bare CuO(111) surface, reaction Cu* + 2 H(Me2amd)(g) → Cu vacancy holding 2 H + Cu(Me2amd)2(g) (Me2amd = N,N'-dimethylacetamidinate) at a top Cu atom (originally bonded to 3 O), 1.39 nm² surface cell by RPBE//r²SCAN+rVV10 (remark: r2SCAN+rVV10 missed its lab check on which materials etch; another spin state is close in energy; its electronic state is in doubt; r2SCAN+rVV10 distorts this crystal's cell) → energy change of the overall reaction per etched atom 0.38 eV
surface-fluorinated rutile-type SnO2(110) with an areal F density of 9.3 nm⁻², reaction Sn* + 4 F* + 2 Hdmae(g) → Sn vacancy + SnF2(dmae)2(g) + 2 HF(g) (dmae = 2-dimethylaminoethoxide) at a top Sn atom (originally bonded to 5 O and 1 F), 1.29 nm² surface cell by rev-vdW-DF2//r²SCAN+rVV10 (remark: r2SCAN+rVV10 missed its lab check on which materials etch; sensitive to the slab's thickness) → energy change of the overall reaction per etched atom 3.55 eV
(0001) surface of fluorinated α-Al2O3, 10.2 F atoms/nm², reaction Al* + 3 F* + DME(g) → Al vacancy + AlF3(DME)(g) (DME = 1,2-dimethoxyethane) at a top Al atom (originally bonded to 3 F and 3 O), restructured surface, 1.37 nm² supercell by RPBE//r²SCAN+rVV10 (remark: not checked against measurements; the surface has many rebuilt forms, and lower ones may exist) → energy change of the overall reaction per etched atom 1.88 eV
chlorinated m-HfO2(-111) with 9.2 Cl/nm², reaction Hf* + 4 Cl* + 2 Hacnac(g) → Hf vacancy + HfCl2(acnac)2(g) + 2 HCl(g) (acnac = 4-iminopent-2-en-2-olate) at a top Hf atom (originally bonded to 4 O and 3 Cl), 1.31 nm² surface cell by HSE06-D3(BJ)//r²SCAN+rVV10 (remark: r2SCAN+rVV10 missed its lab check on which materials etch; includes the strain of a crowded layer; may include a rearrangement of the surface) → energy change of the overall reaction per etched atom 1.26 eV
PbF2 (β polymorph), (111) surface, reaction Pb* + 2 F* + HCOOH(g) → Pb vacancy + PbF(HCOO)(g) + HF(g) at a top Pb atom (originally bonded to 7 F), 1.35 nm² surface cell by rev-vdW-DF2//r²SCAN+rVV10 (remark: r2SCAN+rVV10 missed its lab check on which materials etch; may include a rearrangement of the surface; the vacancy's form may be peculiar to r2SCAN+rVV10) → energy change of the overall reaction per etched atom 3.08 eV
SnF4(001), reaction Sn* + 4 F* + 4 HCOOH(g) → Sn vacancy + Sn(HCOO)4(g) + 4 HF(g) at a top Sn atom (originally bonded to 6 F), 1.65 nm² surface cell by r²SCAN+rVV10 (remark: this method missed its lab check on which materials etch) → energy change of the overall reaction per etched atom 4.00 eV
GaF3 (bulk) [R-3c], etch reaction GaF3(s) + pyridine(g) → GaF3(py)(g) (py = pyridine) by rev-vdW-DF2//r²SCAN+rVV10 (remark: only r2SCAN+rVV10 has a lab check's verdict) → energy change of the overall reaction per etched atom 0.54 eV
MgF2 (bulk) [P42/mnm], etch reaction MgF2(s) + Hdmae(g) → MgF(dmae)(g) + HF(g) (dmae = 2-dimethylaminoethoxide) by HSE06-D3(BJ)//r²SCAN+rVV10 (remark: only r2SCAN+rVV10 has a lab check's verdict) → energy change of the overall reaction per etched atom 4.04 eV